| crystal | case | theory | remark | conduction band minimum below the vacuum level [eV] |
|---|---|---|---|---|
| MoSeTe | freestanding sheet | WC | doubtful | 3.48 |
| vanadium(III) oxychloride | freestanding sheet, +1.2% in-plane biaxial strain | r2SCAN | - | 5.59 |
| BiSb<sub>3</sub>SeTe<sub>5</sub> | freestanding sheet, uniaxial strain ε<sub>yy</sub> = +1%, y in-plane and ⊥ shortest lattice vector | PBEsol | doubtful | 4.38 |
| magnesium chloride | freestanding sheet, -0.5% in-plane biaxial strain | HSE06 | - | 1.69 |
| SnZnSe<sub>2</sub> | freestanding sheet, +2.4% in-plane biaxial strain | HSE06@PBE | doubtful | 4.25 |
| SnMgSSe | sheet | HSE06 | doubtful | 3.96 |
| Hf<sub>3</sub>TiS<sub>8</sub> | freestanding sheet | LDA | - | 5.74 |
| Sn<sub>3</sub>S<sub>4</sub>Se<sub>2</sub> | freestanding sheet, +3% in-plane biaxial strain | PBEsol | - | 5.36 |
| cadmium bromide | freestanding sheet | r2SCAN | - | 3.70 |
| antimony trisulfide | freestanding sheet, uniaxial strain of +1.6% parallel to the shortest primitive vector | HSE06@PBE | - | 4.02 |
| AlB<sub>3</sub>N<sub>2</sub>P<sub>2</sub> | freestanding sheet | PBEsol | - | 3.75 |
| Ge<sub>3</sub>S<sub>4</sub>Se<sub>2</sub> | freestanding sheet | r2SCAN | - | 5.62 |